We ran DFT (r2SCAN) on YRhSn2 (Cmcm) and found that its E_f is -0.77 eV per atom. When HgBe3Te4 (I-42m) is calculated with DFT (r2SCAN), the cell volume per atom is 25.4 A^3/atom.